Computed values

Calculations on CaTiCl5 in C2/c with r2SCAN yield a lattice parameter a of 11.13 Å, a b-axis length of 7.954 Å, a c-axis length of 9.360 Å, a ρ of 2.342 g/cm³, an average nearest-neighbor distance ⟨dNN⟩ of 2.450 Å and a lattice angle β of the conventional cell of 114.9 degrees. Calculations on ScCr8CoSi2 in I4_1/amd with PBE yield a lattice parameter a of 9.936 Å and a c-axis length of 6.252 Å. Calculations on Ti2Co7 in Fmmm with r2SCAN (remark: doubtful) yield a lattice parameter a of 4.444 Å, a b-axis length of 8.277 Å, a c-axis length of 11.73 Å, a ρ of 7.825 g/cm³ and an average nearest-neighbor distance ⟨dNN⟩ of 2.342 Å. Calculations on scheelite-type CaMoO4 (external pressure of 8 GPa) with HSE06 yield a lattice parameter a of 5.122 Å, a c-axis length of 11.06 Å, a ρ of 4.578 g/cm³, an average nearest-neighbor distance ⟨dNN⟩ of 1.862 Å, a min. O–1NN distance of 1.759 Å and a maximum first-shell O–neighbour separation r_max of 1.759 Å. Experiment gives CaMoO4 (I41/a) at ambient pressure a density of 4.25 g/cm³. Experiment gives CaMoO4 (scheelite, I41/a) at ambient pressure a = 5.226, c = 11.43 Å (298 K, X-ray diffraction). With r2SCAN+D3(BJ), we obtain for HfNbSnS6 in P312 a lattice parameter a of 6.292 Å, a c-axis length of 5.770 Å, a ρ of 4.890 g/cm³ and an average nearest-neighbor distance ⟨dNN⟩ of 2.499 Å. Calculations on Nb3Si5C8 in P3m1 (external pressure of 9 GPa) with r2SCAN yield a lattice parameter a of 3.140 Å, a c-axis length of 21.30 Å, a ρ of 4.703 g/cm³, an average nearest-neighbor distance ⟨dNN⟩ of 1.911 Å, a min. Si–1NN distance of 1.853 Å and a maximum first-shell Si–neighbour separation r_max of 1.922 Å. With r2SCAN+D3(BJ), we obtain for Bi3Se4 in R-3m (-3% biaxial strain in the (0001) plane) a lattice parameter a of 4.192 Å, a c-axis length of 39.55 Å, a ρ of 7.805 g/cm³, an average nearest-neighbor distance ⟨dNN⟩ of 2.885 Å, a min. Bi–1NN distance of 2.828 Å and a maximum first-shell Bi–neighbour separation r_max of 3.161 Å. Measurements on unstrained Bi3Se4 (rhombohedral, related to tetradymite, R-3m) find a = 4.23, c = 40.5 Å (hexagonal axes, electron diffraction). With r2SCAN+D3(BJ), we obtain for Nb2Re2S5Te3 in P3m1 a lattice parameter a of 3.372 Å, a c-axis length of 25.10 Å, a ρ of 7.399 g/cm³, an average nearest-neighbor distance ⟨dNN⟩ of 2.534 Å, a min. Re–1NN distance of 2.380 Å and a maximum first-shell Re–neighbour separation r_max of 2.690 Å. Calculations on Ba4Au2BiP in Pmmm with HSE06 yield a lattice parameter a of 5.729 Å, a b-axis length of 5.728 Å, a c-axis length of 8.150 Å, a ρ of 7.345 g/cm³, an average nearest-neighbor distance ⟨dNN⟩ of 3.485 Å and a min. Au–1NN distance of 3.454 Å. With r2SCAN, we obtain for Pd6SbTe2 in I4mm a lattice parameter a of 4.125 Å, a c-axis length of 20.30 Å, a ρ of 9.768 g/cm³, an average nearest-neighbor distance ⟨dNN⟩ of 2.700 Å, a min. Pd–1NN distance of 2.614 Å and a maximum first-shell Pd–neighbour separation r_max of 2.929 Å. With r2SCAN, we obtain for Si2CGe in Cmm2 (+3% uniaxial strain along [001]) a lattice parameter a of 6.949 Å, a b-axis length of 13.94 Å, a c-axis length of 5.046 Å, a ρ of 3.827 g/cm³, an average nearest-neighbor distance ⟨dNN⟩ of 2.072 Å and a min. C–1NN distance of 1.944 Å. With PBEsol, we obtain for Mn2FeGa in P4/mmm a lattice parameter a of 3.816 Å, a c-axis length of 3.186 Å, a ρ of 8.428 g/cm³ and an average nearest-neighbor distance ⟨dNN⟩ of 2.486 Å.